Simulation summary

[rMS-RPBEl] ordered Ag4Al1.5Ga1.5 in Pm, ordered Pm structure with 67% unlike-atom pairs: density of states within about 0.4 eV of the Fermi energy = 0.281 states/eV per atom